Computed values

## amorphous InGaZnO4 of low density (4.75 g/cm³), Ga atom (neighbours O at 1.81, 1.84 and 1.84 Å; H at 1.65 Å; nearest metal In at 2.97 Å; 1.65 Å from the defect) at an O vacancy holding one H (charge +1; as H on metal; the missing O was bonded to 1 Ga and 3 Zn; nearest metals Ga at 1.7 Å, Zn at 2.0 Å, Zn at 2.3 Å, Zn at 2.6 Å and Ga at 3.8 Å)
r2SCAN meta-GGA results
remark: not checked against measurements; a learned potential made the glass; without the cell's charged background, about 0.2 eV higher per unit of positive charge; with the core hole its sign may differ
initial-state ΔBE(Ga 1s) vs. the Ga mean in the defect-free film: 0.60 eV
defect-induced initial-state shift in the Ga 1s binding energy of the same atom: 0.76 eV